Task: estimate the DFT-r2SCAN result for an In atom (bonded to 6 O; 3.52 Å from the defect) at an O vacancy (charge +2; the missing O was bonded to 2 In, 1 Ga and 1 Zn; nearest metals Ga at 2.2 Å, Zn at 2.4 Å, In at 2.4 Å, In at 3.0 Å and Zn at 3.4 Å) in am-InGaZnO$_{4}$ (remark: not checked against measurements; a learned potential made the glass; without the cell's charged background, about 0.2 eV higher per unit of positive charge; with the core hole its sign may differ).
Answer: initial-state In 1s binding-energy shift (relative to its element's mean in the defect-free film) 0.24 eV and initial-state In 1s binding-energy shift (relative to the same atom without the defect) -0.12 eV